| Compound | Space group | System | Functional | Density of states within about 0.4 eV of the Fermi level [states/eV per atom] |
|---|---|---|---|---|
| Zr3NbAl2C2 | P3m1, #156 | neutral missing aluminum atom (next to 6 Al, 3 Nb and 3 Zr), cell size N_atoms = 32 | r2SCAN+SOC | 0.454 |
| MnFe3N4 | I-42m | Cu substituting for Mn, 1 in 4 | DFT-PBEsol | 0.667 |